When a Zn atom (bonded to 4 O; to 5 O without the defect; 2.94 Å from the defect) at an O vacancy (charge +2; the missing O was bonded to 2 In and 2 Zn; nearest metals In at 2.4 Å, Zn at 2.5 Å, Zn at 2.7 Å, In at 2.8 Å and Zn at 2.9 Å) in a-In-Zn-O (cation ratio In:Zn = 1:2) is calculated with LAK on r2SCAN geometries (remark: such values missed their lab check; a learned potential made the glass; includes a lasting rearrangement of the glass), the quadrupole coupling C_Q of ⁶⁷Zn is 20.3 MHz.